r²SCAN predicts that the (100) surface plane of Zr₃Cr₂N₅ (zirconium chromium nitride) (C2/m) (8.8 Å film) has a vacuum work function of 4.25 eV.

HSE06 gives the (100) surface plane of Ti-Ni-Cu compound TiNi₄Cu₃ (I4/mmm) (9.1 Å film) a vacuum work function of 4.36 eV.

r2SCAN+rVV10 gives the (010) surface plane of HfTaNiSi₂ (hafnium tantalum nickel silicide) (C2/m) (7.6 Å film) a vacuum work function of 4.53 eV.

WC gives the As_Se⁰ defect in a sheet of AsSeCl (36-atom cell) a vacuum work function of 5.64 eV.

r²SCAN gives the (110) surface plane of GdRhSi (gadolinium rhodium silicide) (Pnma) (7.3 Å film) a vacuum work function of 3.57 eV.

TM gives LuFeNO(110) (P4/mmm) (4.6 Å film) a vacuum work function of 2.89 eV.

PBEsol predicts that the (11-20) surface of Mg8Ag6Sn (R-3) (8.0 Å film) has a vacuum work function of 3.94 eV.

HSE06 gives the (110) surface plane of Ir-Pd-Cu-Ga compound IrPdCuGa (F-43m) (10.6 Å film) a vacuum work function of 4.88 eV.

WC gives the (101) surface plane of Ca-Co-Sn compound CaCo₂Sn₂ (I4/mmm) (11.7 Å film) a vacuum work function of 3.96 eV.

r2SCAN+rVV10 predicts that LiNbO3-type LiReO₃(11-20) (10.1 Å film) has a vacuum work function of 4.70 eV.

LDA predicts that the (100) surface plane of Ba-Sr-Ca compound Ba₄Sr₂Ca₃ (C2/m) (9.4 Å film) has a vacuum work function of 2.51 eV.

WC gives the (100) surface of Zr2Sn (P4/nmm) (10.2 Å film) a vacuum work function of 3.28 eV.

vdW-DF2 predicts that the (100) surface plane of LaZn₃Si (lanthanum zinc silicide) (I4mm) (8.3 Å film) has a vacuum work function of 3.32 eV.

TASK predicts that the Pb_Sb defect in a sheet of Sb₂Te₃ (25% Pb) has a vacuum work function of 5.14 eV.

r²SCAN predicts that CsRbO₂Cl(010) (Cm) (4.9 Å film) has a vacuum work function of 4.14 eV.

r2SCAN+D3(BJ) gives a freestanding sheet of Cu₂VS₄ (copper vanadium sulfide) (P-42m) (1 layer) a vacuum work function of 6.16 eV.

r²SCAN gives the (110) surface plane of Ti-Ta compound TiTa₈ (I4/mmm) (13.9 Å film) a vacuum work function of 4.87 eV.

LDA gives a (110) thin film of Pd-Ag-Ga compound Pd₂AgGa (about 8 Å thick) a vacuum work function of 4.97 eV.

PBEsol predicts that the (11-20) surface of CuCrS2 (R3m) (3.5 Å film) has a vacuum work function of 4.84 eV.

r2SCAN+SOC gives the (110) surface plane of Ag-Cu compound Ag₂Cu₇ (Immm) (8.4 Å film) a vacuum work function of 4.63 eV.

HISS predicts that the (100) surface plane of LaPtGe₃ (lanthanum platinum germanide) (P2/m) (8.5 Å film) has a vacuum work function of 4.30 eV.

PBEsol predicts that a (010) thin film of Hf-In compound HfIn₂ (about 14 Å thick, with Al for the outermost In) has a vacuum work function of 4.04 eV.

PBEsol predicts that the (110) surface of MgTaIrZn (F-43m) (17.7 Å film) has a vacuum work function of 4.41 eV.

PBEsol predicts that the (10-11) surface plane of Ti-Ir compound TiIr₃ (P6₃/mmc) (9.6 Å film) has a vacuum work function of 4.80 eV.

r²SCAN gives La₂SbO₂(101) (I4/mmm) (11.5 Å film) (remark: doubtful: the cells may differ in a second way, such as a distortion that only some of them made, so their differences needn't come from the stated change) a vacuum work function of 1.95 eV.

r²SCAN predicts that the (100) surface plane of Pd-In compound Pd₂In (Pnma) (8.4 Å film) has a vacuum work function of 4.28 eV.

PBEsol predicts that the (001) surface plane of Mg-Ag-Cu compound MgAgCu (P4/nmm) (10.0 Å film) has a vacuum work function of 4.22 eV.

r2SCAN+SOC predicts that the (100) surface plane of Au-Ag-In compound Au₃Ag₂In (Pmmn) (7.2 Å film) has a vacuum work function of 4.73 eV.

HSE06 predicts that the (110) surface of MgTaPt2 (P4/mmm) (6.1 Å film) has a vacuum work function of 4.35 eV.

r²SCAN gives the (110) surface plane of Sc-Ag compound ScAg₈ (I4/mmm) (12.2 Å film) a vacuum work function of 4.05 eV.

BEEF-vdW predicts that the (10-10) surface of CaHgSn (P63mc) (16.6 Å film) has a vacuum work function of 4.25 eV.

r2SCAN+D3(BJ) gives the (001) surface of Au8Cu (I4/mmm) (5.9 Å film) (remark: doubtful) a vacuum work function of 5.02 eV.